interstitial H in non-crystalline InGaZnO$_4$ was studied in DFT (r2SCAN) (remark: a learned potential made the glass; not checked against measurements), where its σ(E$_m$,min) over sites, proton hop to another O, q = +1 equals 0.25 eV.

Within HISS, H_O (one H on an O site) in amorphous In-Ga-Zn oxide with In:Ga:Zn = 5:1:6 (remark: a learned potential made the glass; not checked against measurements; in r2SCAN it would probably ionise first at some sites) is found to have a σ$_{sites}$ of the minimum single-hop barrier for H moving from a metal to a hydroxyl, q = +1 of 0.38 eV and a site-to-site variation (standard deviation) of the lowest single-step migration energy, H moving among metals at charge +1 of 0.44 eV.

interstitial H in non-crystalline Ga$_2$O$_3$ was studied in DD-PBE0 (remark: a learned potential made the glass; not checked against measurements; in r2SCAN it would probably ionise first at some sites), where its site-to-site variation (standard deviation) of the lowest single-step migration energy, H moving among metals at charge -1 equals 0.47 eV.

H at an interstitial site in amorphous In-Ga-Zn oxide (In:Ga:Zn = 1:1:2 at. ratio) was studied in HSE06 (relaxed in HSE06) (remark: a learned potential made the glass; not checked against measurements; in r2SCAN it would probably ionise first at some sites), where its site-to-site variation (standard deviation) of the lowest single-step migration energy, H moving among metals at charge -1 equals 0.32 eV.

V_O in a-Ga-Zn-O (Ga:Zn = 1:1) was studied in hybrid DFT (HSE06) (remark: a learned potential made the glass; not checked against measurements), where its σ$_{sites}$ of the minimum single-hop vacancy hopping barrier, q = +2 equals 0.38 eV.

Within HISS, an O vacancy holding two H in amorphous In-Zn oxide (In:Zn = 2:1) (remark: a learned potential made the glass; not checked against measurements; in r2SCAN it would probably ionise first at some sites) is found to have a site-to-site variation (standard deviation) of the lowest single-step migration energy, H moving among metals at charge 0 of 0.50 eV.

Within DD-PBE0, O vacancy in amorphous In–Ga–Zn–O with a cation ratio In:Ga:Zn of 1:1:4 (remark: a learned potential made the glass; not checked against measurements; in r2SCAN it would probably ionise first at most sites; a larger cell would probably lower r2SCAN's barrier at most sites) is found to have a σ$_{sites}$ of the minimum single-hop vacancy hopping barrier, q = 0 of 0.43 eV.

Within hybrid DFT (HSE06), a single H trapped at an O vacancy in amorphous In–Ga–O with an In:Ga cation ratio of 1:2 (remark: a learned potential made the glass; not checked against measurements) is found to have a site-to-site variation (standard deviation) of the lowest single-step migration energy, H moving among metals at charge +1 of 0.74 eV and a σ$_{sites}$ of the minimum single-hop barrier for H moving from a metal to a hydroxyl, q = +1 of 0.23 eV.

O vacancy in amorphous In–Ga–Zn–O with a cation ratio In:Ga:Zn of 1:4:1 was studied in HSE06 (relaxed in HSE06) (remark: a learned potential made the glass; not checked against measurements), where its σ$_{sites}$ of the minimum single-hop vacancy hopping barrier, q = +2 equals 0.31 eV.

Within DFT (r2SCAN), a single H trapped at an O vacancy in amorphous In–Zn–O with an In:Zn cation ratio of 5:1 (remark: a learned potential made the glass; not checked against measurements; only 10 of 21 sites gave a value; in r2SCAN it would probably ionise first at most sites) is found to have a site-to-site variation (standard deviation) of the lowest single-step migration energy, H moving among metals at charge +1 of 0.60 eV.

Within HISS, V_O in a-Ga-Zn-O (Ga:Zn = 1:5) (remark: a learned potential made the glass; not checked against measurements; in r2SCAN it would probably ionise first at most sites; a larger cell would probably lower r2SCAN's barrier at most sites) is found to have a σ$_{sites}$ of the minimum single-hop vacancy hopping barrier, q = 0 of 0.71 eV.

Within DD-PBE0, H_O (one H on an O site) in amorphous In-Ga-Zn oxide with In:Ga:Zn = 2:1:2 (remark: a learned potential made the glass; not checked against measurements; in r2SCAN it would probably ionise first at some sites) is found to have a σ$_{sites}$ of the minimum single-hop barrier for H moving from a metal to a hydroxyl, q = +1 of 0.31 eV.

H_i in a-In-Zn-O (In:Zn = 1:2) was studied in DFT (r2SCAN) (remark: a learned potential made the glass; not checked against measurements), where its σ(E$_m$,min) over sites, proton hop to another O, q = +1 equals 0.25 eV.

Within hybrid DFT (HSE06), H_i in a-In-Zn-O (In:Zn = 1:5) (remark: a learned potential made the glass; not checked against measurements) is found to have a σ(E$_m$,min) over sites, proton hop to another O, q = +1 of 0.21 eV.

an O vacancy holding two H in amorphous In-Ga-Zn oxide (In:Ga:Zn = 10:1:1) was studied in HSE06 (relaxed in HSE06) (remark: a learned potential made the glass; not checked against measurements; in r2SCAN it would probably ionise first at some sites), where its site-to-site variation (standard deviation) of the lowest single-step migration energy, H moving among metals at charge 0 equals 0.30 eV.